Simulation summary

r2SCAN run on •N≡Si2Ga center near the Si3N4 interface with polar GaN surfaces, 1.1 Å into the amorphous Si3N4 from interface 1, the Ga face, (0001), of GaN against Si3N4, total charge 0, reaction: N• + H2 → N-H + H (remark: one path at one site in one model; the released atom ends up bonded, not free; not checked against measurements) finished: activation energy of the forward reaction = 0.19 eV
LC-ωPBE run on threefold-coordinated Si atom (O_3≡Si•) near the interface of SiO2 on Si(001) (model 3), 3.6 Å into the amorphous SiO2 from interface 2, total charge 0, reaction: Si• + HF → Si-F + H (remark: one path at one site in one model; the released atom ends up bonded, not free; more than one step, with one saddle converged; not checked against measurements) finished: activation energy of the forward reaction = 1.09 eV
HISS run on a C dangling bond (backed by three Si) near the interface of SiO2 on the polar faces of 4H-SiC, 0.8 Å into the 4H-SiC from interface 2, the C face, (000-1), of 4H-SiC against SiO2, total charge 0, reaction: C• + H2 → C-H + H (remark: one path at one site in one model; the same calculation in HSE06 missed its lab check) finished: activation energy of the forward reaction = 0.13 eV
r2SCAN run on regular Al-O bond near the a-Al2O3/a-SiO2 interface, 0.6 Å into the amorphous Al2O3 from interface 1, total charge 0, reaction: Al-O + H2 → Al-H + H-O (remark: one path at one site in one model; not checked against measurements) finished: activation energy of the forward reaction = 2.02 eV, Ea,rev = 0.67 eV, reaction energy, ΔE = 1.35 eV
HSE06 run on Si dangling bond with two Si and one O back bonds near the interface of Si(001) with a HfO2/SiO2 stack, 0.6 Å into the Si from interface 1, the upper (001) face of Si against SiO2, total charge 0, reaction: Si• + HF → Si-F + H (remark: one path at one site in one model; the molecule starts bonded to another atom; the released atom ends up bonded, not free; not checked against measurements) finished: activation energy of the forward reaction = 1.83 eV, reaction energy, ΔE = 0.15 eV
HISS run on an O vacancy near the interface of amorphous HfO2 on amorphous SiO2, 5.5 Å into the amorphous HfO2 from interface 1, total charge 0, reaction: the O vacancy + H2 → 2 H on its cations (remark: one path at one site in one model; not checked against measurements) finished: activation energy of the forward reaction = 0.14 eV, Ea,rev = 2.43 eV, reaction energy, ΔE = -2.29 eV
r2SCAN run on an O vacancy near the interface of amorphous HfO2 on amorphous InGaZnO4, 1.0 Å into the amorphous InGaZnO4 from interface 1, total charge +2, reaction: H in the O vacancy + H on a nearby anion → the vacancy + H2 (remark: one path at one site in one model; not checked against measurements) finished: activation energy of the forward reaction = 2.11 eV, Ea,rev = 0.55 eV, reaction energy, ΔE = 1.56 eV
r2SCAN run on oxygen vacancy near the Si4O5N2/Si(001) interface, 0.3 Å into the amorphous Si4O5N2 from interface 1, total charge 0, reaction: Si-Si + H2O → Si-OH + H-Si (remark: one path at one site in one model; an end point may not be fully relaxed; more than one step, with one saddle converged; the path dips below its start; not checked against measurements) finished: activation energy of the forward reaction = 0.44 eV
r2SCAN run on an O vacancy near the interface of amorphous Al2O3 on amorphous In3GaZn2O8, 1.3 Å into the amorphous Al2O3 from interface 1, total charge +2, reaction: H in the O vacancy + H on a nearby anion → the vacancy + H2 (remark: one path at one site in one model; an end point may not be fully relaxed; may include a change elsewhere in the stack; the path dips below its start; not checked against measurements) finished: activation energy of the forward reaction = 0.02 eV, reaction energy, ΔE = -0.37 eV
r2SCAN run on N vacancy near the interface of Si3N4 on the polar faces of Al0.25Ga0.75N, 3.9 Å into the Al0.25Ga0.75N from interface 1, the metal face, (0001), of Al0.25Ga0.75N against Si3N4, total charge +2, reaction: H in the N vacancy → the vacancy + H on a nearby anion (remark: one path at one site in one model; not checked against measurements) finished: activation energy of the forward reaction = 2.20 eV
HISS run on an As dangling bond (backed by one Al, one Ga and one In) near the interface of Al2O3 on As-terminated In0.5Ga0.5As(001), 1.0 Å into the In0.5Ga0.5As from interface 2, the lower As-terminated (001) face of In0.5Ga0.5As against Al2O3, total charge +1, reaction: As-H + H in a bond of the channel → bare As + H2 (remark: one path at one site in one model; the bonds that change differ from those named; more than one step, with one saddle converged; a lower spin state wasn't relaxed; not checked against measurements) finished: activation energy of the forward reaction = 2.49 eV, Ea,rev = 0.90 eV
HSE06 run on a-SiO2/a-InGaZnO4 interface with a nearby oxygen vacancy, 0.8 Å into the amorphous InGaZnO4 from interface 1, total charge +2, reaction: among the atoms of H in the O vacancy + H on a nearby anion, a step that breaks In-O, Zn-O, Zn-O, O-H and Si-H and forms Ga-O, In-O, Zn-O, O-H and Si-H (remark: one path at one site in one model; a more direct path may be much lower; an end point may not be fully relaxed; may include a change elsewhere in the stack; more than one step, with one saddle converged; the path dips below its start; the reactants have a lower arrangement; not checked against measurements) finished: activation energy of the forward reaction = 0.33 eV